- Pu-Ru compound PuRu2 (#227): DFT (PBEsol) formation energy -0.19 eV/atom